DFT results

HSE gives MgCN2 (R-3m) (+1% uniaxial strain along [0001]) a computed smallest direct gap of 5.947 eV, an energy relative to the unstrained cell of 1.166 meV/atom and a uniaxial stress, positive in tension of 3.630 GPa.
HSE gives ordered Hg$_{0.25}$Zn$_{0.75}$Se$_{0.75}$Te$_{0.25}$ (P3m1) a computed smallest direct gap of 1.094 eV.
r²SCAN predicts that lithium zirconium ruthenium phosphide (LiZrRuP) (F-43m) has a computed smallest direct gap of 2.161 eV.
TPSS predicts that cubic Na$_{3}$Sb (Fm-3m) (under uniaxial strain of -0.5% in the [001] direction) has a computed smallest direct gap of 0.650 eV. Experiment gives Na3Sb (hexagonal, P63/mmc) a band gap of 1.1 eV (n-type photocathode).
HISS+SOC predicts that fluorite-type SrCl$_{2}$ (Fm-3m) has a computed smallest direct gap of 7.444 eV. When it is measured, the band gap is 7.5 eV.
DD-r²SCANH+SOC gives Li$_{3}$H$_{3}$I$_{2}$ClBr$_{3}$ (Cm) ((001) biaxial strain, ε$_{∥}$ = +1%, ε$_{⊥}$ = 0) a computed smallest direct gap of 6.845 eV.
HSE gives barium titanium tantalum oxide (BaTiTa$_{2}$O$_{8}$) (P-3m1) (lattice parameters set to BaTiV$_{2}$O$_{8}$ values) a computed smallest direct gap of 4.740 eV.
HSE gives rubidium rhodium selenide (RbRhSe$_{2}$) (R-3m) (lattice parameters set to CsRhSe$_{2}$ values) a computed smallest direct gap of 1.849 eV.
WC gives MgHgS2 (P-4m2) (-3% uniaxial strain along [100], other dimensions held) a computed smallest direct gap of 1.082 eV.
SCAN0 predicts that ordered Hg$_{0.25}$Zn$_{0.75}$S$_{0.5}$Te$_{0.5}$ (R3m) has a computed smallest direct gap of 0.914 eV.
DD-PBE0 predicts that SrCaZn2Cl8 (I-4) has a computed smallest direct gap of 7.356 eV.
B3PW91 gives AgInC4N4 (P-43m) (at 6 GPa) a computed smallest direct gap of 5.937 eV.
r²SCAN50 gives P$_{2}$Se$_{5}$ (Fdd2) a computed smallest direct gap of 5.207 eV.
GGA-PBEsol predicts that SrPb3Se4 (Cmmm) has a computed smallest direct gap of 0.574 eV.
M06-2X predicts that the Ta-Pt-Al compound TaPtAl (F-43m) (uniaxial [110] strain of -3.6%, laterally clamped) has a computed smallest direct gap of 3.179 eV.
AM05 predicts that Mg3ZnO4 (P-6m2) has a computed smallest direct gap of 2.808 eV.
N12-SX gives ordered In$_{0.75}$Ga$_{0.25}$Se$_{0.5}$S$_{0.5}$ (R3m) (under biaxial strain of +1% in the (0001) plane) a computed smallest direct gap of 1.390 eV.
HSE gives Ga$_{6}$As$_{5}$Sb (P3m1) a computed smallest direct gap of 0.424 eV.
HSE gives HfTi$_{2}$SiO$_{8}$ (Cmm2) (P = 4.5 GPa) a computed smallest direct gap of 3.430 eV.
rVV10 predicts that WTeCl4 (P-1) has a computed smallest direct gap of 0.705 eV.
ωB97X predicts that cesium potassium calcium hydride (CsKCaH$_{4}$) (I4mm) has a computed smallest direct gap of 9.051 eV.
optB88-vdW predicts that potassium gold selenide (KAuSe$_{2}$) (P4/mbm) has a computed smallest direct gap of 0.840 eV.
evGW0@PBEsol gives beryllium cadmium sulfide (BeCd$_{3}$S$_{4}$) (I-42m) a computed smallest direct gap of 2.646 eV.
evGW0@r²SCAN gives KHO (Cmc2$_{1}$) a computed smallest direct gap of 7.189 eV.
mBJ gives ordered Mg$_{0.25}$Cd$_{0.25}$Zn$_{0.5}$Te (P-42m) a computed smallest direct gap of 2.313 eV.
HSEsol predicts that Al$_{6}$P$_{3}$SbAs$_{2}$ (Cm) has a computed smallest direct gap of 1.738 eV.
rSCAN predicts that MgCu2GeSe4 (I-42m) (-3% uniaxial strain along [001]) has a computed smallest direct gap of 0.518 eV.
DFT-LDA gives IrSiSe (P2$_{1}$/c) (lattice parameters set to IrSiTe values) a computed smallest direct gap of 0.897 eV.
rVV10 gives AlBN$_{2}$ (Pm) (uniaxial [100] strain of +2%, laterally clamped) a computed smallest direct gap of 2.809 eV.
GW (G0W0 from r²SCAN) predicts that gallium scandium oxide (GaScO$_{3}$) (R3c) has a computed smallest direct gap of 6.014 eV.
DD-RSH-CAM gives silver scandium sulfide (AgScS$_{2}$) (P3m1) a computed smallest direct gap of 3.368 eV.
evGW0@r²SCAN gives rubidium silver calcium hydride (RbAgCaH$_{4}$) (I4mm) a computed smallest direct gap of 4.009 eV.